Simulation summary

zinc titanium oxide ZnTiO3 (space group Cmc2_1), (010) facet, film thickness 13.7 Å | HSE06 hybrid DFT | theoretical direct band gap 4.022 eV [measured: bulk ZnTiO3 (R-3): band gap = 3.06 eV]
Ge2Bi2Se5 (space group Cm), (010) surface, 11.5 Å film | HSEsol | theoretical band gap 1.38 eV
zirconium oxide ZrO2 (space group Pca2_1), (110) facet, film thickness 10.9 Å | GGA-PBEsol | surface energy per unit area 1.53 J/m² [measured: ZrO2 (monoclinic, P21/c): mean surface energy = 1.9 J/m² (surface enthalpy, derived from experimental data)]
indium gallium aluminum arsenide In3GaAl2As6 (space group Cm), neutral As-site vacancy (VAs) (next to 2 Ga and 2 In), 36-atom supercell, elemental reference states | DFT-LDA (remark: doubtful: it includes the strain energy of another functional's geometry) | ΔEf 2.86 eV
Sc-Fe-Cu compound Sc8FeCu2 (space group C2/m), neutral antisite Fe on the Cu sublattice (FeCu), 33-atom supercell, elemental reference states | r2SCAN meta-GGA | ΔEf 1.28 eV
Au-In-Bi compound AuInBi (space group C2/m) | GGA-PBEsol | N(E) within ~0.4 eV of EF 0.383 states/eV per atom
Ir-Cu-Al compound Ir3CuAl4 (space group P4/mmm), neutral interstitial N atom (N_i), 32-atom supercell, elemental reference states | HSE06 hybrid DFT (remark: doubtful: it includes the strain energy of another functional's geometry) | ΔEf 0.65 eV
Cu2HfS2Se (space group C2/m) | HSE06 hybrid DFT | theoretical band gap 1.67 eV
titanium tantalum oxide TiTaO4 (space group P2/c), (010) facet, film thickness 5.6 Å | HSE06 hybrid DFT | conduction band minimum below the vacuum level 3.20 eV
Sb4SiSe8 (space group F-43m) | TPSSh | theoretical band gap 1.07 eV
Cd3Zn3S2Te2Se2 (space group Pm) | HSE06 hybrid DFT | theoretical band gap 1.27 eV
tantalum niobium carbide Ta5NbC6 (space group P-3m1), neutral Ta-site vacancy (VTa) (site 2 of 3), 48 atoms per supercell | r2SCAN meta-GGA | average outward breathing displacement of the defect's nearest neighbours 0.051 Å | largest atomic shift in the host crystal 0.093 Å